We ran a mean-field microkinetic model on r2SCAN+rVV10//rev-vdW-DF2 (worse than guessing on published processes) on thermal ALD of Ir on Ir(111) from IrH(PF3)4, then (CH3)3CNH2 (doses: 10 Pa for 2 s then 100 Pa for 10 s, with 5 s purges) (remark: this model missed its lab check; no growth of Ir, with solid C favoured; that may be false, as this functional puts deposition too far uphill) and found that its net Ir deposition per ALD cycle at 300 °C is 0.00 atoms/nm².